Simulation summary

compound	system	method	remark	C_Q(¹⁷O) [MHz]	quadrupolar asymmetry
amorphous multicomponent oxide with In, Ga and Zn cations in a mole ratio of 1:4:1	O atom (bonded to 3 Ga; 3.55 Å from the defect) at an O vacancy holding one H (charge +1; as H on metal; the missing O was bonded to 2 Ga and 1 Zn; nearest metals Ga at 1.7 Å, Ga at 2.2 Å, Zn at 2.7 Å, Ga at 2.9 Å and Ga at 3.5 Å)	DFT-r2SCAN	such values missed their lab check; a learned potential made the glass	5.91	0.23